We ran ωB97M-V//r2SCAN+rVV10 on the reaction Al(acac)* + F* + Hacac(g) → Al(acac)2* + HF(g) at a top Al atom (originally bonded to 2 O and 2 F) on amorphous Al2O3 film surface carrying 7.2 fluorine atoms per nm² (A = 1.11 nm² per surface cell) (remark: not checked against measurements; crowded by its periodic images; one patch of a glass that a learned potential made; the surface is metastable, as it has a lower form) and found that its ΔE_uptake of the ligand is -0.19 eV.
When the reaction Mg* + Cl* + Hhfac(g) → Mg(hfac)* + HCl(g) at a top Mg atom (originally bonded to 5 Cl) on (10-14) surface of MgCl2 (A = 1.56 nm² per surface cell) is calculated with rev-vdW-DF2//r2SCAN+rVV10 (remark: not checked against measurements), the ΔE_uptake of the ligand is 0.08 eV.
When the reaction Hf(acnac)* + F* + Hacnac(g) → Hf(acnac)2* + HF(g) (acnac = 4-iminopent-2-en-2-olate) at a top Hf atom (originally bonded to already come out onto the surface, 6.3 Å from its site, and has 6 F) on surface-fluorinated monoclinic HfO2(-111) (F coverage: 18.3 atoms/nm²) (1.31 nm² supercell with the surface rebuilt) is calculated with r2SCAN+rVV10 (remark: not checked against measurements; the surface has many rebuilt forms, and lower ones may exist; the surface is metastable, as it has a lower form), the ΔE_uptake of the ligand is -0.79 eV.
When the reaction Ga* + F* + Hacac(g) → Ga(acac)* + HF(g) at the added Ga atom (originally bonded to 6 F) on GaF3(01-12) with one added GaF3 unit (A = 2.01 nm² per surface cell) is calculated with rev-vdW-DF2//r2SCAN+rVV10 (remark: not checked against measurements), the ΔE_uptake of the ligand is -0.68 eV.
We ran r2SCAN+rVV10 on the reaction Cu* + HCOOH(g) → Cu(HCOO)* + H* (on O) at a top Cu atom (originally bonded to 3 O) on adsorbate-free CuO(111) (A = 1.39 nm² per surface cell) (remark: not checked against measurements; r2SCAN+rVV10 distorts this crystal's cell) and found that its ΔE_uptake of the ligand is -2.24 eV.
When the reaction Zn* + F* + SiI4(g) → ZnI* + SiFI3(g) at a top Zn atom (originally bonded to 4 F and 1 O) on fluorinated wz-ZnO(10-10), 11.9 F nm⁻² (A = 1.34 nm² per surface cell) is calculated with HSE06-D3(BJ)//r2SCAN+rVV10 (remark: not checked against measurements; the surface is metastable, as it has a lower form), the ΔE_uptake of the ligand is -1.49 eV.
When the reaction Y(CH3)* + F* + Al(CH3)3(g) → Y(CH3)2* + AlF(CH3)2(g) at a top Y atom (originally bonded to 3 O and 3 F) on fluorinated (111)-oriented slab of bixbyite Y2O3 with 3.1 × 10¹⁴ fluorine atoms per cm² (A = 1.94 nm² per surface cell) is calculated with r2SCAN+rVV10 (remark: not checked against measurements; a state may be metastable), the ΔE_uptake of the ligand is 0.92 eV.
When the reaction HfCl2* + F* + SiCl4(g) → HfCl3* + SiFCl3(g) at a top Hf atom (originally bonded to 6 F) on amorphous-phase HfOF2 (A = 1.39 nm² per surface cell) is calculated with r2SCAN+rVV10 (remark: not checked against measurements; one site of one small amorphous model), the ΔE_uptake of the ligand is -0.23 eV.
We ran ωB97M-V//r2SCAN+rVV10 on the reaction Sn(acac)3* + F* + Hacac(g) → Sn(acac)4* + HF(g) at a top Sn atom (originally bonded to 6 F) on (001) surface of SnF4 (A = 1.65 nm² per surface cell) (remark: not checked against measurements; a state is an ion pair, not a neutral adsorbed molecule; a state may be metastable; crowded by its periodic images) and found that its ΔE_uptake of the ligand is 0.14 eV.
We ran HSE06-D3(BJ)//r2SCAN+rVV10 on the reaction Hf(PMe3)* + PMe3(g) → Hf(PMe3)2* at a top Hf atom (originally bonded to 6 F) on HfF4(100) (1.52 nm² cell) (remark: not checked against measurements; a state may be metastable) and found that its ΔE_uptake of the ligand is -0.33 eV.
When the reaction Zr* + F* + C2H6(g) → Zr(C2H5)* + HF(g) at the added Zr atom (originally bonded to 6 F) on β-ZrF4(100) with one ZrF4 adunit (A = 1.54 nm² per surface cell) is calculated with r2SCAN+rVV10 (remark: not checked against measurements), the ΔE_uptake of the ligand is 2.08 eV.
When the reaction MgCl2* + CO(g) → MgCl2(CO)* at a top Mg atom (originally bonded to 5 O) on adsorbate-free MgO(100) (A = 1.41 nm² per surface cell) is calculated with HSE06-D3(BJ)//r2SCAN+rVV10 (remark: not checked against measurements; a state may be metastable), the ΔE_uptake of the ligand is 0.19 eV.
We ran r2SCAN+rVV10 on the reaction ZrH2* + F* + H2(g) → ZrH3* + HF(g) at a top Zr atom (originally bonded to already come out onto the surface, 6.4 Å from its site, and has 6 F) on surface-fluorinated monoclinic ZrO2(-111) (F coverage: 18.0 atoms/nm²) (1.33 nm² supercell with the surface rebuilt) (remark: not checked against measurements; includes a rearrangement of the surface; the surface has many rebuilt forms, and lower ones may exist; the surface is metastable, as it has a lower form) and found that its ΔE_uptake of the ligand is 1.79 eV.
When the reaction Zr* + iPrOH(g) → Zr(OiPr)* + H* (on O) at a top Zr atom (originally bonded to 6 O) on adsorbate-free m-ZrO2(-111) (A = 1.33 nm² per surface cell) is calculated with ωB97M-V//r2SCAN+rVV10 (remark: not checked against measurements), the ΔE_uptake of the ligand is -2.02 eV.
We ran RPBE//r2SCAN+rVV10 on the reaction Mg(CH3)* + F* + CH4(g) → Mg(CH3)2* + HF(g) at a top Mg atom (originally bonded to 5 F) on MgF2(110) (1.58 nm² cell) (remark: not checked against measurements; a state may be metastable) and found that its ΔE_uptake of the ligand is 3.76 eV.
When the reaction Ni* + CO(g) → Ni(CO)* at a top Ni atom (originally bonded to 5 Cl) on (10-14) surface of NiCl2 (A = 1.44 nm² per surface cell) is calculated with rev-vdW-DF2//r2SCAN+rVV10 (remark: not checked against measurements), the ΔE_uptake of the ligand is -0.78 eV.
When the reaction Si* + F* + Sn(acac)2(g) → Si(acac)* + SnF(acac)(g) at a top Si atom (originally bonded to 3 N and 1 F) on β-Si3N4(0001) surface terminated with 6.0 F and 6.0 NH per nm² (A = 1.50 nm² per surface cell) is calculated with RPBE//r2SCAN+rVV10 (remark: not checked against measurements), the ΔE_uptake of the ligand is 0.82 eV.
When the reaction La* + DME(g) → La(DME)* (DME = 1,2-dimethoxyethane) at a top La atom (originally bonded to 9 F) on (0001) surface of LaF3 (A = 1.33 nm² per surface cell) is calculated with RPBE//r2SCAN+rVV10 (remark: not checked against measurements), the ΔE_uptake of the ligand is 0.21 eV.
We ran HSE06-D3(BJ)//r2SCAN+rVV10 on the reaction Hf(acnac)* + F* + Hacnac(g) → Hf(acnac)2* + HF(g) (acnac = 4-iminopent-2-en-2-olate) at a top Hf atom (originally bonded to 6 F) on (100) surface of HfF4 (A = 1.52 nm² per surface cell) (remark: not checked against measurements; a state may be metastable) and found that its ΔE_uptake of the ligand is 0.48 eV.
We ran HSE06-D3(BJ)//r2SCAN+rVV10 on the reaction Ti(acac)* + F* + Sn(acac)2(g) → Ti(acac)2* + SnF(acac)(g) at a top Ti atom (originally bonded to 4 O and 2 F) on fluorinated anatase TiO2(101), with 10.3 F per nm² (1.16 nm² cell) (remark: not checked against measurements; crowded by its periodic images) and found that its ΔE_uptake of the ligand is 0.08 eV.
We ran rev-vdW-DF2//r2SCAN+rVV10 on the reaction Zn(hfac)* + F* + Hhfac(g) → Zn(hfac)2* + HF(g) at the added Zn atom (originally bonded to 5 F) on ZnF2(110) with one added ZnF2 unit (A = 1.65 nm² per surface cell) (remark: not checked against measurements) and found that its ΔE_uptake of the ligand is -0.27 eV.
We ran r2SCAN+rVV10 on the reaction In(tfac)* + Htfac(g) → In(tfac)2* + H* (on O) (tfac = trifluoroacetylacetonate) at a top In atom (originally bonded to 5 O) on clean bixbyite In2O3(111) (A = 1.78 nm² per surface cell) (remark: not checked against measurements; a state may be metastable) and found that its ΔE_uptake of the ligand is -1.56 eV.
When the reaction In(Me2amd)2* + F* + H(Me2amd)(g) → In(Me2amd)3* + HF(g) (Me2amd = N,N'-dimethylacetamidinate) at a top In atom (originally bonded to 6 F) on (01-12) surface of InF3 (A = 1.17 nm² per surface cell) is calculated with rev-vdW-DF2//r2SCAN+rVV10 (remark: not checked against measurements; a state may be metastable; crowded by its periodic images), the ΔE_uptake of the ligand is 0.28 eV.
When the reaction Ca(CH3)* + F* + Al(CH3)3(g) → Ca(CH3)2* + AlF(CH3)2(g) at a top Ca atom (originally bonded to 7 F) on (111) surface of CaF2 (A = 1.52 nm² per surface cell) is calculated with ωB97M-V//r2SCAN+rVV10 (remark: not checked against measurements), the ΔE_uptake of the ligand is 1.04 eV.
When the reaction Al(acac)2* + F* + Hacac(g) → Al(acac)3* + HF(g) at a top Al atom (originally bonded to 5 F) on α-AlF3, (11-20) surface (A = 1.39 nm² per surface cell) is calculated with HSE06-D3(BJ)//r2SCAN+rVV10 (remark: not checked against measurements; a state may be metastable), the ΔE_uptake of the ligand is 0.50 eV.
We ran RPBE//r2SCAN+rVV10 on the reaction Cr* + HCOOH(g) → Cr(HCOO)* + H* (on O) at a top Cr atom (originally bonded to 5 O) on bare Cr2O3(01-12) (1.32 nm² cell) (remark: not checked against measurements) and found that its ΔE_uptake of the ligand is -1.35 eV.
When the reaction Sc(CH3)2* + F* + Al(CH3)3(g) → Sc(CH3)3* + AlF(CH3)2(g) at a top Sc atom (originally bonded to 6 F) on ScF3(100) surface at a six-coordinate site (A = 1.62 nm² per surface cell) is calculated with r2SCAN+rVV10 (remark: not checked against measurements), the ΔE_uptake of the ligand is 0.89 eV.
We ran HSE06-D3(BJ)//r2SCAN+rVV10 on the reaction Al* + F* + Sn(acac)2(g) → Al(acac)* + SnF(acac)(g) at a top Al atom (originally bonded to 3 N and 3 F) on AlN(0001), with three F for every four top Al atoms (A = 1.33 nm² per surface cell) (remark: not checked against measurements; the polar slab has an unscreened field) and found that its ΔE_uptake of the ligand is -2.62 eV.
When the reaction Al* + TMEDA(g) → Al(TMEDA)* (TMEDA = tetramethylethylenediamine) at a top Al atom (originally bonded to 4 F and 2 O) on amorphous-phase AlOF (1.39 nm² supercell with the surface rebuilt) is calculated with rev-vdW-DF2//r2SCAN+rVV10 (remark: not checked against measurements; a state may be metastable; one site of one small amorphous model), the ΔE_uptake of the ligand is -1.41 eV.
When the reaction Cu(hfac)* + Hhfac(g) → Cu(hfac)2* + 0.5 H2(g) at the added Cu atom (originally bonded to 3 Cu) on Cu(111) slab with an adatom (A = 1.37 nm² per surface cell) is calculated with rev-vdW-DF2//r2SCAN+rVV10 (remark: not checked against measurements; a state may be metastable; crowded by its periodic images), the ΔE_uptake of the ligand is -0.44 eV.
When the reaction Si* + CF3COOH(g) → Si(CF3COO)* + H* (on O) at a top Si atom (originally bonded to 4 O) on amorphous SiO2 with 1.4 free OH per nm² (1.45 nm² cell) is calculated with ωB97M-V//r2SCAN+rVV10 (remark: not checked against measurements; one patch of a glass that a learned potential made; the site is in a strained three-membered ring; the surface is metastable, as it has a lower form), the ΔE_uptake of the ligand is -1.66 eV.
We ran rev-vdW-DF2//r2SCAN+rVV10 on the reaction Rh* + HCOOH(g) → Rh(HCOO)* + 0.5 H2(g) at the added Rh atom (originally bonded to 3 Rh) on Rh(111) slab with an adatom (A = 1.55 nm² per surface cell) (remark: not checked against measurements; its electronic state is in doubt; r2SCAN+rVV10's magnetism here may be an artefact) and found that its ΔE_uptake of the ligand is -1.24 eV.